Simulation summary

Q: What does r2SCAN+rVV10 give for a disordered solid solution of LaTe₀.₅Bi₀.₅ [Fm3̄m, #225]?
A: The mixing energy per atom (ΔE_mix) is -18.9 meV atom⁻¹, the regular-solution interaction parameter is -0.151 eV per shared site, the calculated density is 7.28 g/cm3 and the unit-cell volume increase over the Vegard value is 0.0 %.

Task: estimate the r2SCAN meta-GGA result for a disordered solid solution of (In₀.₃₇₅Al₀.₆₂₅)₂O₃ [R3̄c, #167].
Answer: mixing energy per atom (ΔE_mix) 99.9 meV atom⁻¹, regular-solution interaction parameter 1.066 eV per shared site, calculated density 5.55 g/cm3 and unit-cell volume increase over the Vegard value 0.9 %

Q: What does r2SCAN+rVV10 give for a disordered solid solution of InGaSe (In fraction 0.75) [P6̄m2, #187]?
A: The mixing energy per atom (ΔE_mix) is 9.2 meV atom⁻¹, the regular-solution interaction parameter is 0.098 eV per shared site, the calculated density is 5.36 g/cm3 and the unit-cell volume increase over the Vegard value is 0.3 %.

Q: What does r2SCAN meta-GGA give for a disordered solid solution of Ba₂Ir₀.₂₆₇Sn₀.₇₃₃O₄ [I4/mmm, #139]?
A: The mixing energy per atom (ΔE_mix) is 1.4 meV atom⁻¹, the regular-solution interaction parameter is 0.051 eV per shared site, the spin magnetisation per atom is 0.04 μB per atom, the calculated density is 6.99 g/cm3 and the unit-cell volume increase over the Vegard value is 0.2 %.

Q: What does r2SCAN meta-GGA give for a disordered solid solution of Zr₅Ag₀.₇₁₄Al₀.₂₈₆Sb₃ [P6₃/mcm, #193]?
A: The mixing energy per atom (ΔE_mix) is -2.6 meV atom⁻¹, the regular-solution interaction parameter is -0.114 eV per shared site, the spin magnetisation per atom is 0.00 μB per atom, the calculated density is 7.82 g/cm3 and the unit-cell volume increase over the Vegard value is 0.0 %.

Q: What does r2SCAN meta-GGA give for a disordered solid solution of Ge₀.₉₂₉Zr₀.₀₇₁O₂ [P4₂/mnm, #136]?
A: The mixing energy per atom (ΔE_mix) is 27.9 meV atom⁻¹, the regular-solution interaction parameter is 1.260 eV per shared site, the calculated density is 6.13 g/cm3 and the unit-cell volume increase over the Vegard value is 0.3 %.

Q: What does r2SCAN meta-GGA give for a random alloy of Mg1.762Ni0.238Si [Fm-3m] (remark: The cell didn't keep the structure that is given, since its atoms moved up to 1.0 Å from their sites, so its values are those of a distorted form)?
A: The mixing energy per atom (ΔE_mix) is 108.5 meV atom⁻¹, the regular-solution interaction parameter is 1.552 eV per shared site, the spin magnetisation per atom is 0.02 μB per atom, the calculated density is 2.35 g/cm3 and the unit-cell volume increase over the Vegard value is 0.2 %.

Task: estimate the r2SCAN meta-GGA result for a disordered solid solution of Zr₅Ge₁.₅Ir₁.₅ [P6₃/mcm, #193].
Answer: mixing energy per atom (ΔE_mix) 61.7 meV atom⁻¹, regular-solution interaction parameter 0.658 eV per shared site, spin magnetisation per atom 0.00 μB per atom, calculated density 8.93 g/cm3 and unit-cell volume increase over the Vegard value 1.4 %